Computed values

- GaAl₂As₃ in No. 44, (010) face, 18.3 Å thick film: HSE06@PBE ionization potential 5.54 eV
- NbHfN₂ in No. 187: DFT (PBE) volume per atom 11.2 A^3/atom
- In3Ga3TeSe5 in Pm: DFT (PBE) average distance from Te to its 6 nearest neighbors 2.986 Å, average distance from Se to its 6 nearest neighbors 2.903 Å
- Al₄P₃As in No. 160, (11-20) face, 7.9 Å thick film: PET-MAD-S 1.6 (machine-learned potential) surface energy σ 0.94 J/m^2
- alpha-Ga2O3 in R-3c, (0001) surface, 6.7 Å film: GLLB-SC calculated band gap 5.78 eV; vs experiment: bulk Ga2O3 (α, corundum, R-3c): band gap 5.1 eV
- ZnSn2O5 in Cmcm, (001) surface, 5.1 Å film: DFT (PBEsol) mean nearest-neighbor separation 1.967 Å, distance between the top and bottom atomic planes of the slab 3.756 Å, min. internuclear distance 1.902 Å
- GaSb, (110) surface slab, film thickness ~9 Å: DFT (PBE) ionization potential 4.55 eV
- D0a Ni₃Mo, (100) face, 4.1 Å thick film: PET-OMat-S (machine-learned potential) surface energy σ 2.25 J/m^2
- Mo₂WTaSe₈ in No. 25: PBE+D3(BJ) (remark: doubtful) DOS within ~0.4 eV of EF 0.274 states/eV per atom
- Sn₃N₄ in No. 159, neutral N vacancy (VN) (site 3 of 4), 28-atom supercell, N-rich conditions: DFT-LDA (remark: doubtful: it includes the strain energy of another functional's geometry) formation energy E_f 2.02 eV
- Gd2BiO2 in I4/mmm, (101) surface, 3.7 Å film: DFT (PBEsol) DOS within ~0.2 eV of EF 0.326 states/eV per atom, spin polarization near the Fermi level -3.59 %, maximum local spin moment 6.757 μ_B
- Ni₂ScLuSb₂ in No. 160, (11-20) face, 4.3 Å thick film: DFT (PBEsol) calculated band gap 0.30 eV
- Cr₂ZnS₄ in No. 141, In dopant on a Zn site (InZn), 1/4 substitution: vdW-DF-C09 (remark: doubtful: it includes the strain energy of another functional's geometry) substitutional energy 0.81 eV
- Ga₂In₃P₃SbAs in No. 6: DFT (PBE) mass per unit volume 4.821 g/cc, mean nearest-neighbor separation 2.535 Å, cell length a 7.311 Å, lattice constant b 4.217 Å, unit cell dimension c 17.45 Å, cell angle beta (conventional cell) 98.03 deg
- SiGeC₂, freestanding sheet: GFN1-xTB (tight binding) in-plane ⟨Y2D⟩ 119.4 N/m
- TiSiO₄ in No. 82, neutral Ti vacancy (VTi), 24-atom host supercell: DFT (PBE) mean outward relaxation of the nearest neighbours around the defect 0.156 Å, largest host-atom relaxation distance 0.533 Å
- In2GaPAs2 in P3m1: DFT (PBEsol) volume per atom 25.4 A^3/atom
- CoNi6 in C2/m, (100) surface, 5.0 Å film: vdW-DF WF 4.28 eV
- WMoGe2Si2 in C2/m, (100) surface, 4.0 Å film: DFT (PBEsol) mean nearest-neighbor separation 2.523 Å, distance between the top and bottom atomic planes of the slab 3.116 Å, min. internuclear distance 2.504 Å
- ReTaSi₄ in No. 12, (100) face, 11.9 Å thick film: WC calculated band gap 0.00 eV
- Cd₂I₂BrCl, freestanding sheet: PBE0@PBE E_vac − E_CBM 3.21 eV
- ZnAl₂₃W₄Nb₄ in No. 139: rev-vdW-DF2 DOS within ~0.4 eV of EF 0.353 states/eV per atom
- Ta₄ZrC₅ in No. 166, Hf dopant on a Zr site (HfZr), 1/4 substitution: revTPSS (remark: doubtful) DOS within ~0.4 eV of EF 0.270 states/eV per atom
- AlScN₂ in No. 156, (11-20) face, 6.7 Å thick film: PET-OMat-S (machine-learned potential) surface energy σ 1.40 J/m^2